DFT results

Compound; Space group; Theory; Volume [Å3/atom]
AlSrLi3O4; #2; DFT (r2SCAN); 10.8
Cr2Si; #139; revTPSS; 11.2